DFT results

At the PBEsol+DMFT level, Ti2Pt2S3Se5 in Pm, #6 shows a largest lasting moment of a d shell in the paramagnet of 0.075 μB, a largest instantaneous moment of a d shell of 1.456 μB and a mass enhancement of the quasiparticles of 1.079.

At the PBEsol+DMFT level, MgTi2Au3 in P4/mmm, #123 shows a largest lasting moment of a d shell in the paramagnet of 0.527 μB, a largest instantaneous moment of a d shell of 1.714 μB and a mass enhancement of the quasiparticles of 1.474.

According to PBEsol+DMFT, VMn2Ga in P4/mmm, #123 has a largest lasting moment of a d shell in the paramagnet of 1.721 μB, a largest instantaneous moment of a d shell of 2.593 μB and a mass enhancement of the quasiparticles of 3.583.

According to PBEsol+DMFT, VRuAuZn in F-43m, #216 has a largest lasting moment of a d shell in the paramagnet of 1.158 μB, a largest instantaneous moment of a d shell of 2.174 μB and a mass enhancement of the quasiparticles of 1.807.

According to PBEsol+DMFT, AgRhSe2 in R3m, #160 has a largest lasting moment of a d shell in the paramagnet of 0.000 μB and a largest instantaneous moment of a d shell of 1.169 μB.

According to PBEsol+DMFT, WMoS3Se in R3m, #160 has a largest lasting moment of a d shell in the paramagnet of 0.000 μB and a largest instantaneous moment of a d shell of 1.739 μB.

At the PBEsol+DMFT level, NiAuIn4 in P4/mmm, #123 shows a largest lasting moment of a d shell in the paramagnet of 0.032 μB, a largest instantaneous moment of a d shell of 0.948 μB and a mass enhancement of the quasiparticles of 1.074.

According to PBEsol+DMFT, Ni2CuAl3 in P-3m1, #164 has a largest lasting moment of a d shell in the paramagnet of 0.019 μB, a largest instantaneous moment of a d shell of 0.922 μB and a mass enhancement of the quasiparticles of 1.097.